Calculated properties

r2SCAN+rVV10//rev-vdW-DF2 run on *MoO2Cl2 → *MoO2Cl + *Cl on CO*-precovered Mo(321), 7.2 CO* nm⁻², 1.11 nm² cell (remark: the same calculation in rev-vdW-DF2 missed its lab check on clean surfaces' barriers; the barrier may be too high, as the path starts above the reactants' lowest state; the surface itself rearranges; the layer rearranges into a higher form than its reference, and a lower one may exist) finished: Ea,app (from the gas-phase reactant) = -4.15 eV
RPBE//rev-vdW-DF2 run on N2H4* → NH2NH* + H* on Ru(0001) at a precoverage of 1.3 COD per nm², 1.59 nm² cell, cod: 1,5-cyclooctadiene (remark: any barrier to entering the layer is left out) finished: Ea,app (from the gas-phase reactant) = 0.47 eV